According to PBEsol, Ga3AsSb2(11-20) (#156) (film thickness 6.3 Å) has a surface energy σ of 0.59 J m⁻².